Computed values

τ4-FeAl3Si2 (No. 60); r2SCAN; phonon-limited resistivity at 300 K: 75 μΩ cm
Pr2IrZn (P21/m); r2SCAN; phonon-limited resistivity at 300 K: 60 μΩ cm
BaMg2Pb2 (P4/nmm); r2SCAN; phonon-limited resistivity at 300 K: 23 μΩ cm
LiBa2Cu (No. 194); PBEsol; phonon-limited resistivity at 300 K: 66 μΩ cm
Nd2RhCu (No. 11); r2SCAN; phonon-limited resistivity at 300 K: 37 μΩ cm
V3N2 (No. 167); r2SCAN; phonon-limited resistivity at 300 K: 54 μΩ cm
beta-WB (Cmcm); r2SCAN; phonon-limited resistivity at 300 K: 13 μΩ cm; vs experiment: resistivity 86 μΩ cm (β)
ZrAgZn (P63/mmc); r2SCAN; phonon-limited resistivity at 300 K: 33 μΩ cm
Ti5ON4 (No. 71); PBEsol; phonon-limited resistivity at 300 K: 24 μΩ cm
NiBe2 (No. 70); PBEsol; phonon-limited resistivity at 300 K: 11 μΩ cm
Hf5TaC6 (No. 12); r2SCAN; phonon-limited resistivity at 300 K: 14 μΩ cm
ZrNb2C2 (Immm); r2SCAN; phonon-limited resistivity at 300 K: 18 μΩ cm
La4CO3 (Cmmm); r2SCAN; phonon-limited resistivity at 300 K: 27 μΩ cm